First-principles data

Crystal; Space group; Method; Theoretical band gap [eV]; measured
TiNi2Al; Fm-3m; r²SCAN; 0.00; band gap 0 eV (Heusler, a metal, no gap)